At the r2SCAN meta-GGA level, Pt$_4$Sc$_5$Sn in #123 shows a reflectivity (450 nm) of 36 %, a reflectivity (550 nm) of 47 %, a reflectivity (633 nm) of 59 % and a reflectivity (650 nm) of 60 %.
At the r2SCAN meta-GGA level, Al$_3$Ge$_2$RhSc$_3$ in #189 shows a reflectivity (450 nm) of 50 %, a reflectivity (550 nm) of 48 %, a reflectivity (633 nm) of 49 % and a reflectivity (650 nm) of 49 %.
According to r2SCAN meta-GGA, Au$_3$Ba$_4$Pd in #25 has a reflectivity (450 nm) of 35 %, a reflectivity (550 nm) of 40 %, a reflectivity (633 nm) of 43 % and a reflectivity (650 nm) of 44 %.
According to r2SCAN meta-GGA, GaRhRuSc in #216 has a reflectivity (450 nm) of 38 %, a reflectivity (550 nm) of 47 %, a reflectivity (633 nm) of 50 % and a reflectivity (650 nm) of 50 %.
At the r2SCAN meta-GGA level, Sc3TiC2Se2 in P3m1 shows a reflectivity (450 nm) of 36 %, a reflectivity (550 nm) of 41 %, a reflectivity (633 nm) of 42 % and a reflectivity (650 nm) of 42 %.
According to r2SCAN meta-GGA, CaMgAgIn in F-43m has a reflectivity (450 nm) of 56 %, a reflectivity (550 nm) of 71 %, a reflectivity (633 nm) of 70 % and a reflectivity (650 nm) of 69 %.
According to r2SCAN+rVV10, BiS$_4$SbTl$_2$ in #74 has a reflectivity (450 nm) of 55 %, a reflectivity (550 nm) of 48 %, a reflectivity (633 nm) of 45 % and a reflectivity (650 nm) of 45 %.
At the r2SCAN meta-GGA level, Au$_3$CuSc$_4$ in #166 shows a reflectivity (450 nm) of 28 %, a reflectivity (550 nm) of 30 %, a reflectivity (633 nm) of 49 % and a reflectivity (650 nm) of 52 %.
At the r2SCAN meta-GGA level, ScZr2Sn2 in P4/mbm shows a reflectivity (450 nm) of 44 %, a reflectivity (550 nm) of 47 %, a reflectivity (633 nm) of 47 % and a reflectivity (650 nm) of 48 %.
According to r2SCAN+rVV10, As$_2$Au$_4$Ba in #12 has a reflectivity (450 nm) of 49 %, a reflectivity (550 nm) of 51 %, a reflectivity (633 nm) of 48 % and a reflectivity (650 nm) of 47 %.
At the r2SCAN meta-GGA level, Ag$_7$Zn in #225 shows a reflectivity (450 nm) of 70 %, a reflectivity (550 nm) of 92 %, a reflectivity (633 nm) of 93 % and a reflectivity (650 nm) of 94 %.
According to r2SCAN meta-GGA, ErPtZn in #62 has a reflectivity (450 nm) of 49 %, a reflectivity (550 nm) of 51 %, a reflectivity (633 nm) of 56 % and a reflectivity (650 nm) of 59 %.
At the r2SCAN meta-GGA level, Ir$_3$La$_2$Sn$_4$Zn in #115 shows a reflectivity (450 nm) of 39 %, a reflectivity (550 nm) of 48 %, a reflectivity (633 nm) of 50 % and a reflectivity (650 nm) of 51 %.
According to r2SCAN meta-GGA, AgGa2Al in P3m1 has a reflectivity (450 nm) of 82 %, a reflectivity (550 nm) of 86 %, a reflectivity (633 nm) of 87 % and a reflectivity (650 nm) of 86 %.
At the r2SCAN meta-GGA level, GaSiTa$_4$ in #124 shows a reflectivity (450 nm) of 50 %, a reflectivity (550 nm) of 53 %, a reflectivity (633 nm) of 53 % and a reflectivity (650 nm) of 54 %.
According to r2SCAN meta-GGA, B$_2$Ni$_7$Sr$_3$ in #166 has a reflectivity (450 nm) of 45 %, a reflectivity (550 nm) of 52 %, a reflectivity (633 nm) of 55 % and a reflectivity (650 nm) of 56 %.